| formula | symmetry | system | method | result |
|---|---|---|---|---|
| MoSiC2 | P63mc | (11-20) surface, 4.6 Å film | DFT (LDA) | mean distance to the nearest neighbour 1.848 Å; distance between the film's outermost nuclei 3.206 Å; shortest distance between two atoms 1.789 Å |
| chalcopyrite ZnSnP2 (110) | I-42d | film thickness 7.9 Å | DFT-PBEsol | mean distance to the nearest neighbour 2.375 Å; distance between the film's outermost nuclei 6.455 Å; shortest distance between two atoms 2.308 Å |
| orthorhombic Bi2Se3 | Pnma | sheet, 1L | r2SCAN+D3(BJ) | mean distance to the nearest neighbour 2.773 Å; height between the outermost atoms 6.305 Å; lattice constant a 4.128 Å; lattice constant b 10.03 Å |
| HfZrSnSe2S4 | - | sheet | DFT-PBEsol | mean distance to the nearest neighbour 2.542 Å; height between the outermost atoms 3.136 Å; lattice constant a 3.659 Å; lattice constant b 19.21 Å; mean distance from Se to its 3 nearest neighbours 2.682 Å; mean distance from S to its 3 nearest neighbours 2.560 Å |
| ScInN2 | - | (010) film, about 8 Å thick ({110} on the underlying cubic axes), with Ga for the outermost Sc | DFT-PBEsol | mean distance to the nearest neighbour 2.151 Å; height between the outermost atoms 6.535 Å; distance from a replaced site to the nearest atom of the rest of the film 2.033 Å |
| ZrCS (010) | C2/m | film thickness 3.6 Å | DFT-PBE | mean distance to the nearest neighbour 2.017 Å; distance between the film's outermost nuclei 3.502 Å; shortest distance between two atoms 1.363 Å |
| ordered Al0.5Ga0.5P (11-20) | P3m1 | film thickness 5.8 Å | DFT-PBE | mean distance to the nearest neighbour 2.347 Å; distance between the film's outermost nuclei 4.257 Å; shortest distance between two atoms 2.314 Å |
| Cs2SnBr2I4 (110) | Imm2 | film thickness 6.9 Å | DFT-PBE | mean distance to the nearest neighbour 3.025 Å; distance between the film's outermost nuclei 3.475 Å; shortest distance between two atoms 2.676 Å |
| K2NiAs2 (100) | Cmcm | film thickness 6.4 Å | DFT (LDA) | mean distance to the nearest neighbour 2.596 Å; distance between the film's outermost nuclei 4.463 Å; shortest distance between two atoms 2.288 Å |
| Al2PAs | P-4m2 | (100) surface, 13.9 Å film | DFT-PBE | mean distance to the nearest neighbour 2.406 Å; distance between the film's outermost nuclei 12.52 Å; shortest distance between two atoms 2.345 Å |
| Co6Pd (100) | C2/m | film thickness 12.6 Å | DFT-PBE | mean distance to the nearest neighbour 2.447 Å; distance between the film's outermost nuclei 11.86 Å; shortest distance between two atoms 2.359 Å |
| Ti2HfCN2 (010) | Imm2 | film thickness 8.7 Å | DFT-PBEsol | mean distance to the nearest neighbour 2.077 Å; distance between the film's outermost nuclei 6.617 Å; shortest distance between two atoms 1.988 Å |
| Sr2ZnWO6 | P21/c | (010) surface, 8.5 Å film | DFT-PBE | mean distance to the nearest neighbour 1.994 Å; distance between the film's outermost nuclei 8.092 Å; shortest distance between two atoms 1.792 Å |
| PbF4 | I4/mmm | sheet, 1L | r2SCAN+D3(BJ) | mean distance to the nearest neighbour 2.043 Å; height between the outermost atoms 3.924 Å; lattice constant a 4.326 Å |
| GeTiO4 (100) | P-42_1m | film thickness 6.8 Å | DFT-r2SCAN | mean distance to the nearest neighbour 1.846 Å; distance between the film's outermost nuclei 6.385 Å; shortest distance between two atoms 1.817 Å |
| WGeSi (100) | Ibam | film thickness 8.0 Å | DFT-PBEsol | mean distance to the nearest neighbour 2.576 Å; distance between the film's outermost nuclei 6.874 Å; shortest distance between two atoms 2.524 Å |